compound	symmetry	system	method	remark	result
monoclinic HfO2	P2_1/c	aluminum incorporated on the hafnium sublattice neighboring a fluorine interstitial defect (Al_Hf–F_i), charge -2, on the O site with 3 Hf at 2.04 to 2.14 Å, atom: Al with 5 O at 1.83 to 2.13 Å, part of the defect	PBEsol ΔSCF on r²SCAN geometries	such values missed their lab check, which had only other elements	core-level Al 2p binding-energy shift (relative to Al on Hf's site at charge -1) -0.15 eV
InGaZnO4	P2/m	aluminum incorporated on the gallium sublattice neighboring aluminum incorporated on the zinc sublattice (Al_Ga–Al_Zn), Ga and Zn ordered in rows, charge +1, atom: Al with 5 O at 1.79 to 2.22 Å, part of the defect	PBEsol ΔSCF on r²SCAN geometries	such values missed their lab check, which had only other elements	core-level Al 2p binding-energy shift (relative to Al on Ga's site at charge 0) 0.59 eV
AlN	-	arsenic incorporated on the aluminum sublattice (As_Al), charge -2, atom: Al with 5 N at 1.93 to 2.08 Å, 4.6 Å from the defect	HSE06 ΔSCF on r²SCAN geometries	such values missed their lab check, which had only other elements	core-level Al 2p binding-energy shift (relative to the perfect crystal) -0.82 eV
Al2O3/Al0.25Ga0.75N(0001)	-	Al atom (bonded to 2 O at 1.78 to 1.87 Å and 2 N at 1.79 to 1.85 Å; 1.7 Å from the defect's centre; 0.7 Å into the amorphous Al2O3 from the interface at the N face (000-1) of Al0.25Ga0.75N) at an O vacancy (charge 0; 1.1 Å into the amorphous Al2O3 from the interface at the N face (000-1) of Al0.25Ga0.75N) in a stack	r²SCAN ΔSCF on HSE06 geometries	atoms' shifts narrowly missed their lab check; one small model of the interface; the glass has partly ordered; atoms move off their sites; the frozen core made Al's shifts 12% off in test molecules; includes this model's interface dipole	core-level Al 2p binding-energy shift (relative to the mean line inside the Al0.25Ga0.75N without the defect) 0.13 eV
bilayer of a-ZrO2 on top of a-Al2O3	-	Al atom (bonded to 3 O at 1.79 to 1.84 Å and 1 Al at 2.62 Å; 1.5 Å from the defect's centre; 4.7 Å into the amorphous Al2O3 from the interface) at an O vacancy (charge 0; 5.2 Å into the amorphous Al2O3 from the interface) in a stack	r²SCAN ΔSCF on HSE06 geometries	atoms' shifts narrowly missed their lab check; one small model of the interface; the frozen core made Al's shifts 12% off in test molecules	core-level Al 2p binding-energy shift (relative to the same atom without the defect) -1.17 eV
amorphous Al2O3 on amorphous In3GaZn2O8	-	Al atom (bonded to 5 O at 1.83 to 1.89 Å; 2.6 Å from the defect's centre; 4.9 Å into the amorphous Al2O3 from the interface) at interstitial H (charge +1; 4.1 Å into the amorphous Al2O3 from the interface) in a stack	HSE06 ΔSCF	atoms' shifts narrowly missed their lab check; one small model of the interface; includes a wider rearrangement of the stack; the frozen core made Al's shifts 12% off in test molecules	core-level Al 2p binding-energy shift (relative to the mean line inside the amorphous Al2O3 without the defect) 0.61 eV
Al2O3/GaSb(001) stack (Ga-terminated substrate)	-	Al atom (bonded to 6 O at 1.86 to 2.06 Å; 5.2 Å into the amorphous Al2O3 from the interface) in a stack	HSE06 ΔSCF	atoms' shifts narrowly missed their lab check; one small model of the interface; the frozen core made Al's shifts 12% off in test molecules	core-level Al 2p binding-energy shift (relative to the mean line inside the amorphous Al2O3) -0.41 eV
alpha-Al2O3	R-3c	lithium incorporated on the aluminum sublattice (Li_Al), charge -2, atom: Al with 6 O at 1.88 to 1.94 Å, 2.7 Å from the defect	HSE06 ΔSCF on r²SCAN geometries	such values missed their lab check, which had only other elements	core-level Al 2p binding-energy shift (relative to the perfect crystal) -1.22 eV
beta-Si3N4	P63/m	Al on Si's site next to C on Si's site, charge -1, atom: Al with 4 N at 1.83 to 1.86 Å, part of the defect	PBEsol ΔSCF on r²SCAN geometries	such values missed their lab check, which had only other elements	core-level Al 2p binding-energy shift (relative to Al on Si's site at charge -1) 0.13 eV
metal-insulator-metal stack (amorphous HfO2, Ti3AlC(001) electrodes)	-	Al atom (bonded to 1 O at 2.01 Å and 8 Ti at 2.74 to 3.12 Å; in the electrode's outer plane) in a stack	PBEsol ΔSCF on r²SCAN geometries	atoms' shifts narrowly missed their lab check; one small model of the interface; the stack's own moments are left out; the frozen core made Al's shifts 12% off in test molecules	core-level Al 2p binding-energy shift (relative to the mean line inside the electrode) 0.37 eV; initial-state part of the Al 2p shift (relative to the mean line inside the electrode) 0.35 eV; final-state (screening) part of the Al 2p shift (relative to the mean line inside the electrode) 0.02 eV
Al2O3/In0.5Ga0.5As(001) stack (As-terminated substrate)	-	Al atom (bonded to 6 O at 1.86 to 2.15 Å; 3.0 Å into the amorphous Al2O3 from the interface) in a stack	PBEsol ΔSCF on HSE06 geometries	atoms' shifts narrowly missed their lab check; one small model of the interface; the alloy is an ordered stand-in; the frozen core made Al's shifts 12% off in test molecules	core-level Al 2p binding-energy shift (relative to the mean line inside the amorphous Al2O3) -0.19 eV; initial-state part of the Al 2p shift (relative to the mean line inside the amorphous Al2O3) -0.04 eV; final-state (screening) part of the Al 2p shift (relative to the mean line inside the amorphous Al2O3) -0.15 eV
Al2O3/GaN(0001)	-	Al atom (bonded to 3 O at 1.78 to 1.82 Å and 1 Al at 2.58 Å; 1.8 Å from the defect's centre; 1.9 Å into the amorphous Al2O3 from the interface at the Ga face (0001) of GaN) at an O vacancy (charge 0; 2.7 Å into the amorphous Al2O3 from the interface at the Ga face (0001) of GaN) in a stack	r²SCAN ΔSCF on HSE06 geometries	atoms' shifts narrowly missed their lab check; one small model of the interface; the glass has partly ordered; the frozen core made Al's shifts 12% off in test molecules	core-level Al 2p binding-energy shift (relative to the same atom without the defect) -1.21 eV
Ru(0001)/amorphous Al2O3/Ru(0001) stack	-	Al atom (bonded to 3 O at 1.77 to 1.85 Å and 2 Ru at 2.52 to 2.92 Å; 2.3 Å into the amorphous Al2O3 from the electrode's outer plane) in a stack	PBEsol ΔSCF on r²SCAN geometries	atoms' shifts narrowly missed their lab check; one small model of the interface; the stack has a lower, rebuilt form; the shift's zero is unsure by a few tenths of an eV; the frozen core made Al's shifts 12% off in test molecules	core-level Al 2p binding-energy shift (relative to the mean line 3 to 5.5 Å from the metal in the amorphous Al2O3) -0.90 eV; initial-state part of the Al 2p shift (relative to the mean line 3 to 5.5 Å from the metal in the amorphous Al2O3) 0.07 eV; final-state (screening) part of the Al 2p shift (relative to the mean line 3 to 5.5 Å from the metal in the amorphous Al2O3) -0.97 eV
Ge(001)–Al2O3 interface	-	Al atom (bonded to 4 O at 1.69 to 1.84 Å; 1.6 Å into the amorphous Al2O3 from the interface) in a stack	r²SCAN ΔSCF on HSE06 geometries	atoms' shifts narrowly missed their lab check; one small model of the interface; the frozen core made Al's shifts 12% off in test molecules	core-level Al 2p binding-energy shift (relative to the mean line inside the amorphous Al2O3) -0.66 eV
Si	-	substitutional aluminum impurity neighboring a substitutional arsenic impurity (Al_Si–As_Si), charge 0, atom: Al with 3 Si at 2.41 Å and 1 As at 2.48 Å, part of the defect	r²SCAN ΔSCF	such values missed their lab check, which had only other elements; one k-point can split like atoms by about 0.3 eV	core-level Al 2p binding-energy shift (relative to Al on Si's site at charge -1) 0.82 eV; initial-state part of the Al 2p shift (relative to Al on Si's site at charge -1) 0.78 eV; final-state (screening) part of the Al 2p shift (relative to Al on Si's site at charge -1) 0.04 eV
rhombohedral LaAlO3	R-3c	vacancy of Al next to a vacancy of O, charge -1, atom: Al with 5 O at 1.77 to 1.87 Å, 2.1 Å from the defect	PBEsol ΔSCF on r²SCAN geometries	such values missed their lab check, which had only other elements	core-level Al 2p binding-energy shift (relative to the perfect crystal) 0.12 eV